Calculated properties

r²SCANh gives YSc5AlN7 (yttrium scandium aluminum nitride) in R3m, No. 160 (under uniaxial strain of -3% in the [1-100] direction, other dimensions fixed) a computed Eg of 0.9 eV.

HSE06 hybrid DFT predicts that IrCuAl4 intermetallic in C2/m, No. 12 has a computed Eg of 0.0 eV.